We ran MACE-MPA-0 (machine-learned potential) on a neutral Nb-site vacancy (site 1 of 5) in Nb14MoIn (#123) (32-atom supercell, elemental reference states) and found that its formation energy is 2.51 eV.
When a neutral Ge antisite on the Te site (site 3 of 4) in ordered Sn0.25Ge0.75Te (#6) (32-atom supercell, elemental reference states) is calculated with HSE06 (remark: doubtful: it includes the strain energy of another functional's geometry), the formation energy is 1.78 eV.
When a neutral Te antisite on the Nb site in ZrNbTe4 (#164) (24-atom supercell, elemental reference states) is calculated with rVV10, the formation energy is 2.58 eV.
We ran r²SCAN on a neutral Y antisite on the Rh site (9-fold site) in Y3Rh4In7 (#2) (28-atom supercell, elemental reference states) and found that its formation energy is 1.95 eV.
We ran r²SCAN on a neutral Ni-site vacancy (site 1 of 2) in Ni3Ag3Sn2 (#25) (32-atom supercell, elemental reference states) and found that its formation energy is 0.20 eV.
When a neutral Ta antisite on the Ti site (next to 4 Ge and 6 Si) in Ti3TaGe2Si6 (#21) (48-atom supercell, elemental reference states) is calculated with PBEsol, the formation energy is 0.42 eV.
When a neutral As-site vacancy (site 1 of 5) in InGa6P2As5 (#44) (28-atom supercell, elemental reference states) is calculated with LDA (remark: doubtful: it includes the strain energy of another functional's geometry), the formation energy is 2.61 eV.
We ran r2SCAN+SOC on a neutral Ru-site vacancy (site 3 of 3) in Sc4Ru3Pd (#123) (32-atom supercell, elemental reference states) and found that its formation energy is 1.58 eV.
When a neutral Sc-site vacancy (next to 3 Rh, 1 Sc and 12 Zn) in Sc3RhZn8 (#8) (36-atom supercell, elemental reference states) is calculated with r2SCAN+SOC (remark: doubtful: it includes the strain energy of another functional's geometry), the formation energy is 3.34 eV.
We ran r²SCAN on a neutral Ni antisite on the W site in WRhPtNi (#119) (32-atom supercell, elemental reference states) and found that its formation energy is 0.91 eV.
We ran PBEsol on a neutral Y-site vacancy (site 3 of 3) in La2Y3LuO9 (#156) (45-atom supercell, elemental reference states) and found that its formation energy is 12.70 eV.
When a neutral Zn antisite on the Rh site in HfRh2Zn (#123) (32-atom supercell, elemental reference states) is calculated with r²SCAN, the formation energy is 2.87 eV.
We ran SevenNet-l3i5 (machine-learned potential) on a neutral O-site vacancy (site 2 of 3) in ordered Sr0.5Ca0.5Al2O4 (#44) (42-atom supercell, elemental reference states) and found that its formation energy is 6.24 eV.
When a neutral Pt-on-B antisite in LaPt3PdB (P-31m) (36-atom cell, from the pure elements) is calculated with r²SCAN, the formation energy is 3.05 eV.
When the neutral O interstitial in ordered CuIn1.5Ga0.5 (#115) (24-atom supercell, elemental reference states) is calculated with HSE06 (remark: doubtful: it includes the strain energy of another functional's geometry), the formation energy is -0.87 eV.
When a neutral Co antisite on the Mo site in MoCo2Al (#225) (32-atom supercell, elemental reference states) is calculated with LDA (remark: doubtful: it includes the strain energy of another functional's geometry), the formation energy is 0.24 eV.
We ran r2SCAN+D3(BJ) on the neutral H interstitial in Ga2AlN3 (#115) (48-atom supercell, elemental reference states) and found that its formation energy is 3.46 eV.
We ran LDA on a neutral Se antisite on the S site (site 2 of 5) in Pb5Sn2S5Se2 (#8) (42-atom supercell, elemental reference states) (remark: doubtful: it includes the strain energy of another functional's geometry) and found that its formation energy is 0.11 eV.
We ran rev-vdW-DF2 on a neutral S-site vacancy (site 5 of 6) in Ta3WS6Te2 (#1) (24-atom supercell, elemental reference states) (remark: doubtful: it includes the strain energy of another functional's geometry) and found that its formation energy is 3.79 eV.
We ran PBEsol on a neutral Ge-site vacancy in Zr4GaGeC2 (#187) (32-atom supercell, elemental reference states) (remark: doubtful) and found that its formation energy is 2.63 eV.
We ran PBEsol on a neutral Al vacancy (13-fold site) in CoAl3 (Cmcm) (24-atom cell, Co-rich) and found that its formation energy is 1.37 eV.
We ran PBEsol on a neutral Sc antisite on the Pt site in BaSc2Pt2 (#139) (25-atom supercell, elemental reference states) and found that its formation energy is 3.74 eV.
We ran r2SCAN+rVV10 on a neutral Hg-site vacancy (site 4 of 4) in ordered Mg0.125Hg0.5Zn0.375S (#156) (48-atom supercell, elemental reference states) and found that its formation energy is 2.59 eV.
When the neutral Cu interstitial in SrVZnF6 (#149) (27-atom supercell, elemental reference states) is calculated with r²SCAN, the formation energy is 3.18 eV.
We ran PET-MAD-S 1.6 (machine-learned potential) on a neutral Ir-site vacancy in IrCu2Al9 (#123) (48-atom supercell, elemental reference states) and found that its formation energy is 2.62 eV.
When a neutral Ge interstitial in Sn2Si5C6Ge (P1) (28-atom cell, from the pure elements) is calculated with PBEsol, the formation energy is 5.35 eV.
When a neutral In-on-As antisite (site 7 of 7) in In7AlPAs7 (Pmm2) (32-atom cell, from the pure elements) is calculated with HSE06 (remark: doubtful: it includes the strain energy of another functional's geometry), the formation energy is 2.58 eV.
When a neutral Fe vacancy (site 2 of 3) in Fe5Co6Si (Immm) (24-atom cell, from the pure elements) is calculated with r2SCAN+rVV10, the formation energy is 2.53 eV.
When a neutral Rb antisite on the K site in RbK2Bi (#225) (32-atom supercell, elemental reference states) is calculated with HSE06 (remark: doubtful: it includes the strain energy of another functional's geometry), the formation energy is 0.13 eV.
We ran r²SCAN on a neutral Ga interstitial in Ba2Pd6GaAs (R-3m) (30-atom cell, from the pure elements) and found that its formation energy is 0.65 eV.
When a neutral W-site vacancy in ordered W0.125Mo0.875 (#166) (Mo-rich environment, 32 atoms per supercell) is calculated with HSE06 (remark: doubtful: it includes the strain energy of another functional's geometry), the formation energy is 3.87 eV.
When a neutral B-site vacancy in Al2GaB3N6 (#157) (36-atom supercell, elemental reference states) is calculated with PBEsol (remark: doubtful), the formation energy is 6.52 eV.